First-principles data

When GeTiO4 (C2221) (using the GeSiO4 cell parameters) is calculated with HSE03, the calculated band gap is 5.53 eV.
We ran DFT (r2SCAN) on Zn2Cd4SeS3Te2 (C2) and found that its highest zone-centre vibration of the computed cell is 286.3 cm⁻¹ and its energy of mixing from Cd2ZnS2Te and Cd2ZnSe2Te in the I-4m2 structure is 1.621 meV/atom.
When SnGeSTe (Cm) is calculated with hybrid DFT (HSE06), the volume is 26.8 Å³ per atom.
We ran DFT (r2SCAN) on Ba2SSe (P4/mmm) (using the Sr2SSe cell parameters) (remark: without LO-TO splitting) and found that its top optical phonon is 203 cm⁻¹.
When V2YDyO8 (I-4m2) is calculated with PBEsol+SOC, the largest spin moment on one atom is 4.772 μB, the largest orbital moment on one atom, in size is 2.730 μB and the energy of mixing from YVO4 and DyVO4 in the I41/amd structure is 1.902 meV/atom.
When CaAgYZn (P4mm) is calculated with DFT (LDA) (remark: doubtful), the density of states within about 0.2 eV of the Fermi level is 0.593 states/eV per atom.
We ran DFT (PBEsol) on Tl2At3 (I41/amd) and found that its lattice constant a is 6.653 Å, its lattice constant c is 17.82 Å, its density is 8.750 g/cm³ and its mean distance to the nearest neighbour is 3.408 Å.
We ran DD-RSH-CAM on Ti2HfSiC4 (P3m1) (-0.8% (0001) biaxial strain) and found that its calculated smallest direct gap is 1.429 eV.
We ran GW (G₀W₀@r2SCAN) on ZrNa2Se3 (C2/m) and found that its calculated band gap is 2.49 eV.
When Ga2In3P4Sb (R3m) ((0001) biaxial strain, ε∥ = +1.6%, ε⊥ = 0) is calculated with r2SCAN+D4, the energy relative to the unstrained cell is 6.082 meV/atom and the mean in-plane stress, positive in tension is 2.357 GPa.
When MgScNO (Pmma) is calculated with DFT (PBEsol), the hole mass (harmonic mean over directions) is 0.557 m_e, the shear modulus (Hill average) is 62.23 GPa, the Young's modulus (Hill average) is 162.8 GPa, the Poisson's ratio (Hill average) is 0.308 and the longitudinal speed of sound in a polycrystal is 8.161 km/s.
When Mn2MgO8 (P-3m1) is calculated with r2SCAN+D3(BJ), the energy of formation is -1.51 eV per atom.
When BiTlAuAgCl6 (R3) is calculated with SG4, the mean electronic relative permittivity is 4.534 and the long-wavelength refractive index (mean over directions) is 2.129.
We ran hybrid DFT (HSE06) on MgRbSb (P4/nmm) (at 0.5 GPa) and found that its calculated smallest direct gap is 1.728 eV.
When ZnMg4O5 (I4/m) is calculated with DFT (PBEsol), the mean electron mass is 0.32 electron masses.
When Sn2ZrSe6 (P-3m1) is calculated with rVV10, the volume is 26.8 Å³ per atom.
When AlAgSc2 (P4/mmm) (using the Sc2CuAl cell parameters) is calculated with DFT (r2SCAN), the resistivity times mean free path, ρλ (in the basal plane) is 17.04 10⁻¹⁶ Ω m² and the resistivity times mean free path, ρλ (along c) is 11.60 10⁻¹⁶ Ω m².
We ran r2SCAN+rVV10 on AlGa2In2As2Sb3 (Cm) and found that its volume is 28.2 Å³ per atom.
When Al3Sc5N8 (R-3m) is calculated with DFT (r2SCAN), the calculated band gap is 0.83 eV.
When CoGe4 (Ccce) is calculated with TM, the density of states within about 0.4 eV of the Fermi level is 0.315 states/eV per atom.
We ran HISS on Cs4RbCuO2Te (P4/mmm) (remark: without LO-TO splitting) and found that its top optical phonon is 622 cm⁻¹.
We ran mBEEF on Al2CaC2 (P-3m1) (-3.6% (0001) biaxial strain) and found that its energy relative to the unstrained cell is 42.53 meV/atom and its mean in-plane stress, positive in tension is -15.41 GPa.
When rock-salt BaO (Fm-3m) is calculated with WC, the calculated smallest direct gap is 1.949 eV. In the lab, BaO (Fm-3m) shows a smallest direct gap of 3.98 eV (NaCl type, single crystal, 2 K, direct gap at X point).
We ran hybrid DFT (HSE06) on ZnNi2IrB (P4/mmm) and found that its energy of formation is -0.24 eV per atom.
We ran SevenNet-0 (machine-learned potential) on Mn2DyO6 (P-31m) (remark: not the ground state) and found that its bulk modulus is 138 GPa.
When CuY2La (P4mm) is calculated with SevenNet-l3i5 (machine-learned potential) (remark: without LO-TO splitting), the top optical phonon is 128 cm⁻¹.
When W4Ta (R-3m) is calculated with hybrid DFT (HSE06) (remark: without LO-TO splitting), the top optical phonon is 207 cm⁻¹.
When In2Ti2N (R-3m) is calculated with DFT (r2SCAN), the lowest optical phonon at the zone centre (negative if imaginary) is 58.16 cm⁻¹.
We ran PBEsol+D3(BJ) on AgSbF6 (R-3) (at 12 GPa) and found that its lowest optical phonon at the zone centre (negative if imaginary) is 51.90 cm⁻¹.
We ran DD-r2SCANH on Pb2SnI6 (C2/m) and found that its calculated band gap is 3.12 eV.
We ran DFT (r2SCAN) on Cu5Ti (Cmmm) (remark: without LO-TO splitting) and found that its top optical phonon is 262 cm⁻¹.
When Pt3Mn2 (I4/mmm) is calculated with DFT (PBEsol) (remark: not the ground state), the lowest optical phonon at the zone centre (negative if imaginary) is 71.25 cm⁻¹.